| Formula | Space group | Case | Functional | Remark | Energy relative to the R3m ordering [meV atom⁻¹] |
|---|---|---|---|---|---|
| NbCo₃NiAg | Cm | ordered, space group Cm, 42% unlike pairs | r2SCAN | doubtful | 9.933 |
| Ti2Ta2Ru2Co3Ni3 | Cm | - | HSE06 | doubtful: it includes the strain energy of another functional's geometry | -5.558 |
| Rb₄BeAsP | P1 | - | MS1 | doubtful: it includes the strain energy of another functional's geometry | 0.290 |
| Bi₃SbTe₆ | R-3m | ordered, space group R-3m, 17% unlike pairs | MACE-MPA-0 (machine-learned potential) | doubtful: it includes the strain energy of another functional's geometry | 0.286 |
| Rb₃TaSeTe₃ | Cm | ordered, space group Cm, 47% unlike pairs | PBEsol | doubtful: the cells may differ in a second way, such as a distortion that only some of them made, so their differences needn't come from the stated change | -0.520 |
| Au₂InSn | Cm | - | BEEF-vdW | doubtful: it includes the strain energy of another functional's geometry | 19.00 |
| Pb₇Se₃Te₄ | R-3m | ordered, space group R-3m, 29% unlike pairs | HSE06 | doubtful: it includes the strain energy of another functional's geometry | -0.016 |
| Ag₃NbSeTe₃ | R3m | ordered, space group Cm, 50% unlike pairs | MACE-MPA-0 (machine-learned potential) | - | 0.000 |